First-principles data

r²SCAN gives CuPt4Se8 (F-43m) a perceptual lightness L* of 73, a CIELAB red-green coordinate a* of -2, a b* value of -4 and a CIE 1976 a,b chroma of 5. r²SCAN predicts that CrFeRh (P-6m2) has a distance between the nearest chromium and iron atoms of 2.39 Å and a closest Rh–Rh contact distance of 2.62 Å. r2SCAN+U predicts that Ag2FeO4 (Fddd) has a partial DOS of Ag 4d states at E_F per eV and Ag atom of 0.25, a partial DOS of Fe 3d states at E_F per eV and Fe atom of 0.15 and a partial DOS of O 2p states at E_F per eV and O atom of 0.18. r2SCAN+rVV10 predicts that Na3Sc3UTe8 (R-3m) has a magnetic moment per atom of 0.0 μB per atom. HSE predicts that Cs2TiPo3O12 (R-3m) has a calculated direct gap E_g^dir of 1.51 eV, a calculated E_g (with SOC) of 1.50 eV and a calculated E_g^dir (with SOC) of 1.55 eV. r²SCAN gives TiZn2Sn (P4/mmm) an average Bader charge of Ti of 1.15 e, an average Bader charge of Zn of -0.29 e and an average Bader charge of Sn of -0.58 e. r2SCAN+rVV10 predicts that CsRbPtTe2 (Imm2) has an electron band mass of 0.58 m₀. r2SCAN+rVV10 predicts that Cs2CaYbP2 (P-4m2) has a perceptual lightness L* of 54, a CIELAB red-green coordinate a* of -1, a b* value of -9 and a CIE 1976 a,b chroma of 9. r²SCAN predicts that Ac2Zr2O7 (Fd-3m) has a conduction-band density-of-states effective mass of 0.68 m₀, an effective density of states in the conduction band at 300 K of 1.4e+19 cm⁻³, an energy of the next conduction band above the lowest one of 0.43 eV, a hole effective mass of 1.8 m₀, a m_dh* of 3.9 m₀ and a valence-band effective DOS at 300 K of 2e+20 cm⁻³. r²SCAN predicts that Ba2Pt4CuSn3 (P-4m2) has a reflectivity (450 nm) of 43 %, a reflectivity (550 nm) of 54 %, a reflectivity (633 nm) of 55 % and a reflectivity (650 nm) of 55 %. r²SCAN predicts that Tm4RhIn (F-43m) has an average Bader volume of Tm of 21.1 Å³, an average Bader volume of Rh of 31.8 Å³ and an average Bader volume of In of 33.8 Å³. r2SCAN+U+rVV10 shifted to the HSE06 gap predicts that Cu2MnBr4 (I-42m) has an absorption threshold for vertical transitions at α = 1 μm⁻¹ of 3.00 eV, a calculated absorption threshold measured from the band-gap energy of 0.12 eV, an absorption threshold for vertical transitions at α = 10 μm⁻¹ of 4.14 eV, an optical absorption coefficient for vertical transitions at a wavelength of 589 nm of 0.00 per μm and a maximum theoretical PV efficiency for a 0.5-micrometer-thick absorber (direct absorption only) of 4.4 %. r2SCAN+rVV10 predicts that HgCd3Se4 (Pmn21) has a bulk-to-shear modulus ratio of 3.97, a speed of sound (longitudinal) of 3.40 km/s, a S-wave velocity V_S of 1.48 km/s, a Debye-averaged speed of sound of 1.67 km/s, a Debye temperature of 162 K and a minimum lattice thermal conductivity κ_min of 0.38 W m⁻¹ K⁻¹. r²SCAN gives Ba2Mg5Zn3 (Ibam) an atomic volume of 28 Å³ per atom. r²SCAN gives RhGa2Al (Cmcm) (remark: metallic, and in good metals electrons carry most of the heat) a bulk-to-shear modulus ratio of 2.39, a speed of sound (longitudinal) of 5.01 km/s, a S-wave velocity V_S of 2.59 km/s, a Debye-averaged speed of sound of 2.90 km/s, a Debye temperature of 350 K and a minimum lattice thermal conductivity κ_min of 0.93 W m⁻¹ K⁻¹. r2SCAN+rVV10 predicts that Ga2Se3 (digallium triselenide) (C2/m) has a distance between the nearest gallium and selenium atoms of 2.34 Å.